| formula | symmetry | system | theory | remark | result | experimental value |
|---|---|---|---|---|---|---|
| bare α-quartz SiO2(0001), closed by siloxane bridges | - | band of the symmetric C-H stretch of CH3 bonded to N (2 modes per cell) at the reacting site after the step SiMe3(NMe2) → SiMe3* + NMe2*, 1.4 nm² cell | rev-vdW-DF2 | the product may have lower forms | average bond length for the stretching mode 1.107 Å | - |
| IrSi | Pnma, no. 62 | bromine at an interstitial site (Br_{i}), Br pushes one Si aside and takes its lattice position, Br2 atmosphere at 1 bar, barring compound formation | r2SCAN+rVV10 on rescaled r2SCAN geometries | not checked against measurements; the lowest interstitial has a host atom off its site, which may take a high barrier to reach; the small cell strains the interstitial, raising its energy | log10 of the equilibrium concentration of dissolved Br in atoms per host atom at 100 °C -82.3; log10 of the equilibrium concentration of dissolved Br in atoms per host atom at 400 °C -47.5; log10 of the equilibrium concentration of dissolved Br in atoms per host atom at 800 °C -31.3 | - |
| gaseous Mo(PhEt)(CO) | - | name: carbonyl(ethylbenzene)molybdenum | binary-encounter-Bethe (BEB) theory on G0W0 levels//ωB97X-D3(BJ) | not checked against measurements | total ionisation cross section σ_ion for 50 eV electrons 30.7 Å²; total ionisation cross section σ_ion for 70 eV electrons 31.9 Å²; total ionisation cross section σ_ion for 100 eV electrons 30.7 Å²; total ionisation cross section σ_ion for 200 eV electrons 24.1 Å²; total ionisation cross section σ_ion for 500 eV electrons 14.1 Å²; total ionisation cross section σ_ion for 1000 eV electrons 8.50 Å² | - |
| gaseous SbCl3(SMe2) | - | name: trichloro(dimethyl sulfide)antimony | binary-encounter-Bethe (BEB) theory on Hartree-Fock orbitals with an ωB97M-V threshold | not checked against measurements | total ionisation cross section σ_ion for 10 eV electrons 0.217 Å²; total ionisation cross section σ_ion for 12 eV electrons 0.802 Å²; total ionisation cross section σ_ion for 15 eV electrons 3.33 Å²; total ionisation cross section σ_ion for 20 eV electrons 8.71 Å²; total ionisation cross section σ_ion for 30 eV electrons 16.0 Å²; total ionisation cross section σ_ion for 50 eV electrons 21.7 Å² | - |
| atomic N adsorbed on bare Ge(111), with adatoms and rest atoms (2×2) | - | 0.60 adsorbates per nm² | RPBE-D3//r2SCAN+rVV10 | the same calculation in r2SCAN+rVV10 missed its lab check; a bond of the surface opens | adsorption energy (negative if bound) -3.84 eV; ΔE_ads relative to ½ N2(g) 1.22 eV | - |
| reaction Hf(CH3)Cp2* → Hf(CH3)(Cp)* + (Cp)* on Hf/N-terminated HfN(100) | - | - | harmonic transition-state theory on RPBE//rev-vdW-DF2 | - | log10 of the forward rate constant in s⁻¹ at 200 °C 7.1; log10 of the forward rate constant in s⁻¹ at 300 °C 8.3; log10 of the forward rate constant in s⁻¹ at 400 °C 9.1; base-10 logarithm of the per-site reverse rate constant in s⁻¹ at 300 °C and unit coverages -2.0 | - |
| adsorbate-free Pd (111) facet | - | O atom (in C5MoO5; bonded to C; O-C 1.16 Å; one of 3 alike) of reacted Mo(CO)6 (split into C5MoO5 (on Pd) and CO (on Pd)), adsorbate coverage of 0.95 per nm² | PBEsol ΔSCF on r2SCAN+rVV10 geometries | not checked against measurements; other products may be lower | O 1s XPS chemical shift (work function of the adsorbate-free surface added) from O bound to C in gas-phase molybdenum hexacarbonyl -3.09 eV | - |
| Ru(CO)4* fragmentation step giving Ru(CO)3* + CO* on a RuAl(110) slab with an Al/Ru mixed termination | - | - | optB88-vdW//rev-vdW-DF2 | this method puts whole depositions too far uphill; a bond is so stretched that an adsorbate may be little more than its pieces; a ligand is bound by another atom than usual | energy change of the surface reaction, each species adsorbed on its own 0.10 eV | - |
| zinc-blende ZnS | - | zinc-site chromium (CrZn), global-minimum configuration found for each charge state | DFT-r2SCAN | not checked against measurements | trap level Et − Ev (+/0) 0.77 eV; linear pressure coefficient of ε(+1/0) − E_VBM -2 meV/GPa; pressure dependence of the (+1/0) level depth below EC, d(EC − ET)/dP 61 meV/GPa | ZnS (phase not stated): defect level above the valence band = 1 eV (for Cr, donor (0/+), substitutional on cation site) |
| an O vacancy in amorphous In-Zn oxide (In:Zn = 2:1) | - | 168-atom sample no. 3 | HISS | a learned potential made the glass; not checked against measurements; corrected for the glass's own relaxation | E_CBM − ε(+2/0), each charge state in its own ground-state site -0.32 eV | - |
| ferroelectric orthorhombic HfO2 | - | lanthanum-vacancy pair (LaHf–VO), global-minimum configuration found for each charge state | DD-r2SCAN | the supercell may bias an open shell's anisotropy; not checked against measurements | lowest principal elastic dipole moment at charge 0 (positive sign: defect expands the lattice) 10.4 eV; intermediate eigenvalue of the elastic dipole tensor in charge state 0 (positive for lattice expansion) 13.0 eV; highest principal component of the elastic dipole tensor, P_max (charge state 0, positive for expansion of the host) 14.9 eV | - |
| hexagonal La2O3 | P-3m1, no. 164 | lanthanum-site cobalt (CoLa), charge 0, spin 2, about Cs symmetry, nucleus: O with 1 Co at 1.95 Å and 3 La at 2.48 to 2.53 Å, 1.95 Å from the atom with the most spin | r2SCAN on HSE06 geometries | - | ¹⁷O CQ -2.63 MHz; spin density integrated over the atom's Voronoi cell 0.161 electrons | - |
| gaseous CF2ClI | - | name: chlorodifluoroiodomethane | G0W0@ωB97X-D3(BJ)//ωB97X-D3(BJ) | - | ionisation energy of occupied level 7, counted from the highest, degenerate levels grouped 16.7 eV; ionisation energy of occupied level 8, counted from the highest, degenerate levels grouped 18.5 eV; ionisation energy of occupied level 9, counted from the highest, degenerate levels grouped 19.1 eV | - |
| bixbyite In2O3 | - | oxygen-site carbon (CO) | DD-RSH-CAM | this charge state isn't settled | nearest-neighbour distance dNN of C (neighbour: O), charge +6 1.26 Å; displacement of C from the lattice site in charge state +6 1.59 Å | - |
| Na/Y co-doped rocksalt ZnO with 8.33% Na and 8.33% Y on the cation sites | - | fully relaxed, single Zn40Na4Y4O48 SQS | DFT (LDA) | not checked against measurements | a-axis lattice constant 4.289 Å | - |
| gas-phase reaction MoCp2 + Si(NH2)(OSiH3)3 → MoH(NHSi(OSiH3)3)Cp2 | - | second reactant: a molecular model of an amino group on oxide; surface modeled: silicon oxynitride | PW6B95-D3(BJ)//ωB97X-D3(BJ) | not checked against measurements | ΔrH(298 K) -100.0 kJ/mol | - |
| amorphous In-Zn-O with In:Zn = 1:5 | - | In atom (with a share of the trapped electrons; neighbours O at 2.14, 2.17, 2.22 and 2.37 Å; nearest metal Zn at 2.55 Å; 3.0 Å from the defect) at an O vacancy holding one H (charge -1; as H on metal; the missing O was bonded to 4 Zn; nearest metals Zn at 1.9 Å, Zn at 1.9 Å, Zn at 2.0 Å, Zn at 2.5 Å and In at 3.0 Å) | HSE06 ΔSCF on r2SCAN geometries | not checked against measurements; a learned potential made the glass; it may ionize in a larger cell; metals trap two of the electrons, and in HSE06 such forms are almost never as stable as charge +1; without the cell's charged background, about 0.2 eV higher per unit of positive charge | indium 3d core-level binding energy minus its mean value in the film without defects -0.64 eV | - |
| layered hexagonal AlN co-doped with 16.7 cat% Zn and 16.7 cat% Hf, held flat | - | epitaxial constraint: wurtzite-phase (0001), biaxial strain -2%, single quasirandom configuration, Al32Zn8Hf8N48 | HSE06 on r2SCAN+rVV10 geometries | this method missed its lab check | computed E_gap (counting any defect levels) 2.46 eV | - |
| a parallel bilayer of GaSe in AbbA BccB stacking | - | under a vertical pressure of 4 GPa, sites lettered from the bottom, anions in capitals | HSE06 on r2SCAN+rVV10 geometries | not checked against measurements | computed E_gap 2.18 eV | - |
| 1L NbOFCl (NbOI2 prototype) with alternating Cl and F bridges and Cl-bridged metal dimers | - | structural relaxation initialized in a polar state | DFT-PBEsol | not checked against measurements; another form is lower than the polar one | valence band maximum with respect to the top-surface vacuum level -5.631 eV; CBM energy referenced to the top-surface vacuum level -5.034 eV | - |
| outward diffusion of H at the Si/Ti-terminated C54-TiSi2(131) surface | - | axes a < b < c, 1.4 H atoms/nm², from its most stable site 2.15 to 4.3 Å deep to that up to 2.15 Å deep, no tunneling | RPBE + harmonic transition-state theory on rescaled rev-vdW-DF2 geometries and vibrations | not checked against measurements | log₁₀ rate constant (s⁻¹) at 200 °C 10.0; log₁₀ rate constant (s⁻¹) at 300 °C 10.6; log₁₀ rate constant (s⁻¹) at 400 °C 11.0 | - |
| hexagonal GeO2 | - | fluorine-silicon pair (FO–SiGe), charge +1, C1 symmetry, local vibrational mode: the 6th highest of 9, in a phonon gap | DFT-r2SCAN | its lab check passed, but had no case like this | ²⁸Si→³⁰Si isotope shift of the harmonic frequency for the defect's Si atom -1.1 cm^-1 | - |
| Ga₁/h-BN monolayer (single adatom) | - | - | DFT-PBEsol | the same calculation in r2SCAN+rVV10 missed its lab check on barriers | ΔE_hop, easy direction 0.029 eV | - |
| a-InGaZnO (In:Ga:Zn = 2:1:2) | - | Zn atom (bonded to 4 O; 3.94 Å from the defect) at an O vacancy holding one H (charge -1; as H on metal; the missing O was bonded to 1 In, 1 Ga and 1 Zn; nearest metals Ga at 1.5 Å, Zn at 1.9 Å, In at 2.0 Å, Zn at 3.4 Å and Zn at 3.7 Å) | DFT-r2SCAN | not checked against measurements; a learned potential made the glass; it may ionize in a larger cell; metals trap two of the electrons, and in HSE06 such forms are almost never as stable as charge +1; without the cell's charged background, about 0.2 eV higher per unit of positive charge; with the core hole its sign may differ | initial-state zinc 1s core-electron binding energy minus its mean value in the film without defects 0.34 eV; defect-induced initial-state shift in the Zn 1s binding energy of the same atom -0.13 eV | - |
| CoAl | Pm-3m, no. 221 | (211) cleavage, interlayer spacing 1.15 Å at the cut, mixed Co/Al termination on both faces | DFT-r2SCAN | alternating moments, which are left out, would lower it | rigid-body separation energy E_sep at a crack opening of 1.4 Å 4.278 J/m²; rigid-body separation energy E_sep at a crack opening of 1.9 Å 5.110 J/m²; rigid-body separation energy E_sep at a crack opening of 2.6 Å 5.671 J/m²; rigid-body separation energy E_sep at a crack opening of 3.6 Å 5.950 J/m²; decohesion energy for complete rigid separation 6.038 J/m² | - |
| the reaction CHCHCC* → CHCC* + CH* on Si/Ti-terminated Ti5Si3(0001) | - | - | harmonic transition-state theory on RPBE//rev-vdW-DF2 | the program warned about an electronic state; a much lower path may exist | log10 of the forward rate constant in s⁻¹ at 200 °C -5.4; log10 of the forward rate constant in s⁻¹ at 300 °C -2.2; log10 of the forward rate constant in s⁻¹ at 400 °C 0.1; base-10 logarithm of the per-site reverse rate constant in s⁻¹ at 300 °C and unit coverages -8.3 | - |
| amorphous form of Ga2O3 | - | Ga atom (with a share of the trapped electrons; neighbours O at 1.91, 1.93 and 1.95 Å; nearest metal Ga at 2.45 Å; 1.14 Å from the defect) at an O vacancy with one H 2.5 Å away (charge -1; as H on metal; the missing O was bonded to 3 Ga; the metals nearest to the vacant site are Ga at 1.1 Å, Ga at 1.6 Å, Ga at 2.5 Å, Ga at 3.1 Å and Ga at 3.4 Å) | DFT-r2SCAN | a learned potential made the glass; metals trap two of the electrons | s-electron gain inside the atomic sphere vs. the same atom with no defect 0.12 | - |
| aqueous conversion of [Hf(C9H6NO)(OH)5]²⁻ (pentagonal bipyramidal, singlet, ligand bound by 1 phenolic O and 1 ring N) to [Hf(C9H6NO)(OH)5]²⁻ (octahedral, singlet, ligand bound by 1 phenolic O) | - | ligand, in any protonation state: 8-hydroxyquinolinate | ωB97M-V/SMD//B3LYP-D4 with no outer waters | not checked against measurements | change in standard Gibbs free energy at 25 °C -1.1 kJ/mol | - |
| wurtzite AlN with Ca on 8.33% of the cation sites and Zr on 8.33% of the cation sites | - | (0001) film at -2% biaxial strain, one quasi-random Al40Ca4Zr4N48 cell, lowest unconstrained path found for polarization reversal in 48 formula units | DFT (LDA) | not checked against measurements | activation barrier for ferroelectric switching 79.8 meV per formula unit | - |
| dissociation of adsorbed Si3H8 into SiH3SiHSiH3* and H* on Si-terminated CoSi2(111) bearing 3.4 acetylacetonate per nm² | - | 1.49 nm² cell, acac: acetylacetonate | rev-vdW-DF2 | the layer has a lower arrangement that the search missed; the barrier may be too high, as the path starts above the reactants' lowest state; the surface itself rearranges; the layer rearranges into a higher form than its reference, and a lower one may exist; the barrier may be too low, as DFT didn't follow the whole path | Si-H separation at the saddle point for the dissociating bond 1.82 Å; imaginary frequency of the transition state (magnitude, rigid slab) 236 cm^-1; net QTAIM charge on the adsorbate in the transition state -0.61 e; zero-point vibrational energy correction to the forward reaction barrier -0.11 eV | - |
| splitting of surface-bound SiH2F into surface-bound SiHF and one hydrogen adatom on the nickel/silicon-terminated (010) face of NiSi (b the shortest axis, c the longest) | - | - | harmonic transition-state theory on RPBE//rev-vdW-DF2 | a bond is so stretched that an adsorbate may be little more than its pieces; the saddle has no imaginary mode on a rigid slab; the barrier may be too low, as DFT didn't follow the whole path | log10 of the forward rate constant in s⁻¹ at 200 °C 10.8; log10 of the forward rate constant in s⁻¹ at 300 °C 11.2; log10 of the forward rate constant in s⁻¹ at 400 °C 11.4 | - |
| wurtzite AlN | - | aluminum antisite on the nitrogen site (AlN), total magnetic moment 3 μB for q = +1 and 2 μB for q = 0 | DFT-r2SCAN | - | mass-weighted displacement ΔQ between charge states +1 and 0 2.12 amu^½ Å; largest shift in atomic position between the relaxed +1 and 0 charge states 0.27 Å | - |